DFT results

We ran r²SCAN on ZrAlSi in Cmcm, orthorhombic and found that its Allen-Dynes logarithmic average frequency ω_ln calculated with the r2SCAN functional is 21.7 meV, its clean-limit London penetration depth (r2SCAN) is 51 nm, its clean-limit coherence length (r2SCAN) is 695 nm and its λ⟨ω²⟩ (r2SCAN) is 304 meV².